DFT (PBEsol) run on MnSnSb2O8(010) in Cmmm, No. 65, 3.4 Å slab (remark: not the ground state) finished: magnetic moment = 0.26 μB per atom
DFT-LDA run on GaAlP2 in P21/m, neutral Ga-on-Al antisite, 32-atom cell, from the pure elements (remark: doubtful: it includes the strain energy of another functional's geometry) finished: formation energy = 0.16 eV